clean anatase TiO2(101), Hf atom (bonded to 4 Cl, and to 3 O of the surface) of intact adsorbed HfCl4, coverage 0.86 per nm² | PBEsol ΔSCF on r2SCAN+rVV10 geometries (remark: not checked against measurements; less sure for a transition metal in a compound) | core-level Hf 4f7/2 binding-energy shift (relative to Hf bonded to 4 Cl in gaseous HfCl4) -1.87 eV
amorphous HfO2 with 6.7 F per nm², surface Hf atom (bonded to 5 O and F, and to F of the adsorbate; 3.4 Å below the adsorbate-free surface's top heavy atom) beside intact adsorbed CHF3, coverage 0.84 per nm² | PBEsol ΔSCF on r2SCAN+rVV10 geometries (remark: its lab check passed, but had no case like this; one small patch, and a learned potential made the glass; the surface is metastable, as it has a lower form; less sure for a transition metal in a compound) | core-level Hf 4f7/2 binding-energy shift (relative to the substrate's own line) 0.71 eV
clean InAs(110), Hf atom (in Cl3Hf; bonded to 3 Cl, and to As of the surface) of the adsorbed product of the step HfCl4 → HfCl3* + Cl*, coverage 0.64 per nm² | PBEsol ΔSCF on r2SCAN+rVV10 geometries (remark: not checked against measurements; the product may have lower forms; less sure, as electrons probably drifted into a level that the hole pulls down; less sure for a transition metal in a compound) | core-level Hf 4f7/2 binding-energy shift (relative to Hf bonded to 4 Cl in gaseous HfCl4) -2.41 eV
Ge(100)-(2×1):H,OH with one of each on every dimer and all OH along the same edge of the row, Hf atom (in Cl3Hf; bonded to 3 Cl, and to 2 O of the surface) of reacted HfCl4 (split into Cl3HHfO (with OH from the slab, on O) and Cl (on Ge)), coverage 0.78 per nm² | r2SCAN ΔSCF on r2SCAN+rVV10 geometries (remark: not checked against measurements; other products may be lower; less sure, as electrons probably drifted into a level that the hole pulls down; less sure for a transition metal in a compound) | core-level Hf 4f7/2 binding-energy shift (relative to Hf bonded to 4 Cl in gaseous HfCl4) -2.52 eV | final-state (screening) part of the Hf 4f7/2 shift (relative to Hf bonded to 4 Cl in gaseous HfCl4) -1.30 eV
amorphous Al2O3 with 7.2 OH per nm², Hf atom (bonded to O and 11 C, and to O of the surface) of intact adsorbed Hf(MeCp)2Me(OMe), coverage 0.45 per nm² | r2SCAN ΔSCF on r2SCAN+rVV10 geometries (remark: not checked against measurements; one small patch, and a learned potential made the glass; the surface is metastable, as it has a lower form; a bond of the surface opens; less sure for a transition metal in a compound) | core-level Hf 4f7/2 binding-energy shift (relative to Hf bonded to O and 11 C in gaseous Hf(MeCp)2Me(OMe)) -0.06 eV | initial-state part of the Hf 4f7/2 shift (relative to Hf bonded to O and 11 C in gaseous Hf(MeCp)2Me(OMe)) 0.65 eV | final-state (screening) part of the Hf 4f7/2 shift (relative to Hf bonded to O and 11 C in gaseous Hf(MeCp)2Me(OMe)) -0.71 eV